Calculated properties

WC gives AgBC4N4 [P-43m] a computed electronic band gap of 4.20 eV. GAM predicts that CuAuBr6 [R-3, no. 148] (under biaxial strain of -3% in the (0001) plane) has a computed electronic band gap of 0.00 eV. ωB97X predicts that Bi2Ca2Sr2Se [I4/mmm, no. 139] has a computed electronic band gap of 4.28 eV. HSEsol gives SnGaIr2Fe4 [P-4m2, no. 115] (constrained to the Fe4Ir2GaGe lattice) a computed electronic band gap of 0.00 eV. WC predicts that TiAg [Pm-3m] (on the lattice of TiRu) has a computed electronic band gap of 0.00 eV. LDA gives Nb3Te2 [I4/mmm, no. 139] (ε_[110] = +0.75%, uniaxial) a computed electronic band gap of 0.00 eV. HISS gives Ru8W [I4/mmm, no. 139] a computed electronic band gap of 0.00 eV. DD-r2SCANH predicts that RbInAsH [P63mc] has a computed electronic band gap of 1.56 eV. PBEsol+DMFT predicts that FeMnRb2C6N6 [Fm-3m, no. 225] (ε_[111] = +1%, uniaxial) has a computed electronic band gap of 0.00 eV. HSE06 gives In4PSb3 [R3m, no. 160] (ε_[0001] = -0.75%, uniaxial) a computed electronic band gap of 0.00 eV. HISS predicts that Y4BSeS2 [Imma, no. 74] (Imma ordered phase, 62% dissimilar pairs) has a computed electronic band gap of 0.00 eV. HSE03 predicts that Nb4TiC4 [I4/m, no. 87] (ε_[110] = -2%, uniaxial) has a computed electronic band gap of 0.00 eV. HSE06 predicts that NiPtFe3Hf [Pmm2, no. 25] (at 2.5 GPa) has a computed electronic band gap of 0.00 eV. GGA-PBEsol predicts that ReNi4 [I4/m] has a computed electronic band gap of 0.00 eV. HISS predicts that C12H10S2 [P21/c, no. 14] has a computed electronic band gap of 3.26 eV. HSE06 predicts that SnGe2Si13 [P-42m, no. 111] has a computed electronic band gap of 0.89 eV. HSE06 gives CdPbSe2 [Pmmn, no. 59] a computed electronic band gap of 0.87 eV. r2SCAN0 predicts that In3GaAs2Sb2 [Fmm2] (+1.5% biaxial strain in the (001) plane) has a computed electronic band gap of 1.06 eV. HSE06 predicts that GaV3O8 [Cm, no. 8] (spin polarization neglected) has a computed electronic band gap of 0.00 eV. rVV10 gives Pd2SeS3 [P21, no. 4] (under biaxial strain of -1.6% in the (001) plane) a computed electronic band gap of 0.00 eV. r²SCAN predicts that AlCoMnTa [F-43m, no. 216] (under biaxial strain of +0.8% in the (110) plane) has a computed electronic band gap of 0.39 eV. HSE06 predicts that chalcopyrite silver aluminum diselenide [I-42d, no. 122] (under biaxial strain of -1% in the (001) plane) has a computed electronic band gap of 2.34 eV. In experiments on unstrained AgAlSe2 (chalcopyrite, I-42d), the band gap is 2.55 eV. HSE06 gives CuIn2PSe2 [I-4m2] a computed electronic band gap of 0.80 eV. PBE0 predicts that α-silver antimony disulfide [C2/c, no. 15] (starting from the C2 structure) has a computed electronic band gap of 2.81 eV. As measured, it has a band gap of 1.7 eV (miargyrite).